DFT results

Formula & System & Method & Remark & Result \\
\hline
+2 charge state of the peroxide created when holes self-trap in amorphous InGaZnO$_4$ with its density lowered to 4.75 g/cm³ & within a few angstroms of a valence-band-edge oxygen atom, originally with zinc neighbors at 2.00, 2.07 and 2.18 Å and one indium at 2.20 Å & HSE06 & a learned potential made the glass; not checked against measurements, and a related check on crystals missed; a single hole may be bound too weakly; one site in one model & effective electron correlation energy (U) -0.28 eV \\
a Si vacancy near the interface of SiO2 on the polar faces of 4H-SiC (model 4) & 3.8 Å into the 4H-SiC from interface 2, the C face, (000-1), of 4H-SiC against SiO2, at a site bonded to 4 C & TASK & one site in one model; the defect moves or rebonds away from this site; the same calculation in HSE06 missed its lab check & effective correlation energy U for defect charge q = +1 0.92 eV; effective correlation energy U for defect charge q = 0 -0.98 eV; effective correlation energy U for defect charge q = -1 1.01 eV \\
SiO2 on Si(111) (model 2) & Si dangling bond (backed by three Si, a centre of the Pb family) near the interface, 1.6 Å into the Si from interface 1 & HSE06 & one site in one model; this method failed its lab check & effective correlation energy U for defect charge q = 0 0.87 eV \\
O_i defect in amorphous In-Ga oxide, cation ratio In:Ga = 1:1 & at a site where it rests at charge 0 as a peroxide ion, with O bonded to Ga at 1.95 Å, and O bonded to Ga at 1.92 Å, Ga at 1.96 Å & DD-PBE0 & a learned potential made the glass; not checked against measurements, and a related check on crystals missed; a single hole may be bound too weakly; one site in one model & effective electron correlation energy (U) -0.17 eV \\
interstitial H near the a-SiO$_2$/a-InGaZnO$_4$ interface (model 2) & d = 3.5 Å from interface 2 into a-InGaZnO$_4$, bonding: 1 O (q = +1), 1 Ga + 1 In (q = -1) & HISS & one site in one model; not converged with the cell's size; a charge may be bound only by the small cell; its depth differs with its charge; the same calculation in HSE06 missed its lab check & effective correlation energy U for defect charge q = 0 -6.33 eV \\